[r²SCAN] Hf3TiCN3 in P4mm, tetragonal: unit cell dimension a = 3.179 Å, c-axis lattice parameter = 8.966 Å, density = 11.68 g/cm³, mean nearest-neighbour (NN) spacing = 2.181 Å, shortest C–neighbor distance in the first coordination shell = 2.152 Å, d_max from C to its first coordination shell = 2.249 Å
[LDA] CdZnSSe in P3m1, trigonal, +1.2% strain applied along the [0001] axis: CBM effective mass = 0.08 m0
[GGA-PBEsol] TaNb3O8 in C2/m, monoclinic, at a pressure of 5 GPa: unit cell dimension a = 9.807 Å, b = 5.723 Å, c-axis lattice parameter = 4.892 Å, density = 7.108 g/cm³, mean nearest-neighbour (NN) spacing = 1.995 Å
[GGA-PBEsol] brookite titanium(IV) oxide, +2.4% (001) biaxial strain (remark: doubtful): energy difference ΔE with respect to the unstrained lattice = 11.20 meV per atom
[GGA-PBE] Fe7Co4Mn3 in P4/mmm: density = 8.226 g/cm³, mean nearest-neighbour (NN) spacing = 2.446 Å, unit cell dimension a = 2.833 Å, c-axis lattice parameter = 19.91 Å, average of the 12 shortest interatomic distances from the Mn site = 2.573 Å
[PBE+U] BaGd2FeSe5 in I4/mcm, tetragonal: formation energy per atom = -1.76 eV/atom
[GLLB-SC] hafnium zirconate (HfZrO4) in P4/nbm, tetragonal, lattice fixed to that of HfTiO4: directional harmonic mean hole mass ⟨1/mh*⟩⁻¹ = 1.147 m0
[MACE-MPA-0 (machine-learned potential)] V2Si3C5 in P3m1, trigonal: bulk modulus = 177 GPa